Y5Zn2Te2 (Cmcm); r2SCAN+rVV10; total spin moment M_spin with spin–orbit coupling (SOC) 0.79 μB per formula unit